Calculated properties

* the gas-phase protolysis Pt(CH2CHCH2)2 + HBr → Pt(CH2CHCH2)Br + CH3CHCH2: ωB97X-D3(BJ) Pt-Br distance (new bond in the first product) 2.36 Å, Pt-Br Mayer bond order (new bond in the first product) 0.95, Hirshfeld charge on the Pt in the first product 0.23 e, H-C distance (new bond in the second product) 1.10 Å, H-C Mayer bond order (new bond in the second product) 0.96